First-principles data

r2SCAN + SOC run on Mn1 Pd5 S1 (P4/mmm, no. 123) finished: local orbital moment on Mn for spin quantisation along the c axis = 0.014 Bohr magnetons, Mn orbital moment for magnetization along the a axis = 0.014 Bohr magnetons
r2SCAN + SOC run on Bi2 Cr1 O6 Zn1 (Cm, no. 8) finished: m_orb(Cr) for M ∥ b = -0.007 Bohr magnetons, m_orb(Cr) for M ∥ [0.66 0 1] = -0.040 Bohr magnetons